| Compound | Space group | Case | Theory | Remark | Result |
|---|---|---|---|---|---|
| orthorhombic CuGe3V12 | Pmmm | - | r²SCAN | - | DOS within ~0.4 eV of E_F 1.215 states/eV per atom |
| tetragonal FeSi2 | P4/mmm | Rh atom occupying a Si lattice site, substituted fraction x = 1/16 | mBEEF | - | DOS within ~0.4 eV of E_F 0.290 states/eV per atom |
| L12 Ir3Ta | - | Zr atom occupying a Ta lattice site, substituted fraction x = 1/8 | r²SCAN | - | DOS within ~0.4 eV of E_F 0.388 states/eV per atom |
| tetragonal Al2Ir2MnNiZr2 | P-4m2 | neutral vacant Ir site (site 1 of 2), supercell size: 32 atoms | PBEsol | - | DOS within ~0.4 eV of E_F 0.692 states/eV per atom; spin polarization near the Fermi level -23.66 %; total spin moment per cell 1.827 μB; maximum spin magnetic moment on a single atom 0.530 μB |
| rhombohedral Ca4HfN8Nb3 | R-3m | O atom occupying a N lattice site (next to 3 Ca and 3 Nb), 12.5% O substitution | r2SCAN+SOC | - | DOS within ~0.4 eV of E_F 0.322 states/eV per atom |
| MoFeRhNi | I-4m2 | neutral Fe vacancy, 36-atom cell | SOGGA11 | - | DOS within ~0.4 eV of E_F 0.959 states/eV per atom; spin polarization near the Fermi level -17.20 %; total spin moment per cell 17.85 μB; maximum spin magnetic moment on a single atom 2.161 μB |
| tetragonal CrSi2Ti5 | P-4m2 | - | PBEsol | - | DOS within ~0.4 eV of E_F 1.399 states/eV per atom; energy relative to the composition-weighted average of Ti3Si and Cr3Si in their Pm-3n forms 36.83 meV atom⁻¹ |
| orthorhombic Au5Pd2Zn | Pbam | - | PBEsol | - | DOS within ~0.4 eV of E_F 0.286 states/eV per atom |
| orthorhombic Ge2Pd2PtSiTi3 | Amm2 | - | LDA | doubtful: the average over energy may be far from the value at the Fermi level itself, and can even change the other way | DOS within ~0.4 eV of E_F 0.674 states/eV per atom |
| D03 Fe3Si | - | Mn atom occupying a Fe lattice site (next to 4 Fe and 4 Si), 16.7% Mn substitution | PBEsol | - | DOS within ~0.4 eV of E_F 0.927 states/eV per atom; spin polarization near the Fermi level 33.63 %; total spin moment per cell 7.024 μB; maximum spin magnetic moment on a single atom 2.360 μB |
| tetragonal AlGaPt2Sr | I-4m2 | - | TM | - | DOS within ~0.4 eV of E_F 0.460 states/eV per atom |
| trigonal CoPSc | P31m | neutral Co antisite on the Sc site, supercell size: 27 atoms | r²SCAN | - | DOS within ~0.4 eV of E_F 0.299 states/eV per atom; spin polarization near the Fermi level -31.80 %; total spin moment per cell 12.95 μB; maximum spin magnetic moment on a single atom 1.799 μB |
| hexagonal InN2Zr3 | P6_3/mmc | B atom occupying a N lattice site, substituted fraction x = 1/12 | LDA | - | DOS within ~0.4 eV of E_F 0.462 states/eV per atom |
| tetragonal Al8ScV4 | I4/mmm | neutral vacant Al site (12-fold site), supercell size: 26 atoms | r2SCAN+rVV10 | - | DOS within ~0.4 eV of E_F 0.700 states/eV per atom |
| cubic ordered Hf0.5Zr0.5Zn2 | F-43m | - | rev-vdW-DF2 | - | DOS within ~0.4 eV of E_F 0.949 states/eV per atom |
| orthorhombic CuTaZn2 | Cmmm | - | r2SCAN+rVV10 | - | DOS within ~0.4 eV of E_F 0.353 states/eV per atom |
| RuRh2Co2 | P3m1 | Fe substituting for Co (next to 12 Co), 25% Fe | HSE06 | doubtful: the cell isn't fully relaxed | DOS within ~0.4 eV of E_F 0.584 states/eV per atom; spin polarization near the Fermi level -1.85 %; total spin moment per cell 13.09 μB; maximum spin magnetic moment on a single atom 3.293 μB |
| tetragonal AgIn2Mg9 | P4/mmm | Sn atom occupying an In lattice site, substituted fraction x = 1/8 | HSE06 | - | DOS within ~0.4 eV of E_F 0.357 states/eV per atom |
| tetragonal Fe4PdPt3 | P4/mmm | neutral vacant Pd site, supercell size: 32 atoms | PBEsol | - | DOS within ~0.4 eV of E_F 0.820 states/eV per atom; spin polarization near the Fermi level -40.04 %; total spin moment per cell 51.84 μB; maximum spin magnetic moment on a single atom 2.946 μB |
| monoclinic As3Sb5Sc10Se2 | Pm | - | PBEsol | - | DOS within ~0.4 eV of E_F 0.312 states/eV per atom; energy relative to the composition-weighted average of Sc5Sb4Se and Sc5As4Se in their I4/m forms 22.42 meV atom⁻¹ |
| orthorhombic HfMoO4 | Cmmm | neutral vacant O site (next to 1 Hf and 2 Mo), supercell size: 24 atoms | PBEsol | - | DOS within ~0.4 eV of E_F 0.420 states/eV per atom; spin polarization near the Fermi level 75.52 %; total spin moment per cell 8 μB; maximum spin magnetic moment on a single atom 1.206 μB |
| orthorhombic AuMg2Sr | Cmcm | - | r²SCAN | - | DOS within ~0.4 eV of E_F 0.511 states/eV per atom |
| tetragonal RhTi2 | I4/mmm | K atom occupying a Ti lattice site, substituted fraction x = 1/18 | r²SCAN | - | DOS within ~0.4 eV of E_F 0.743 states/eV per atom |
| hexagonal AlCaCu2 | P6_3/mmc | neutral vacant Cu site, supercell size: 32 atoms | HISS | - | DOS within ~0.4 eV of E_F 0.376 states/eV per atom |